DFT results

At the vdW-DF3-opt1 level, GeP4S7 (#164) shows a theoretical band-gap energy of 0.5 eV.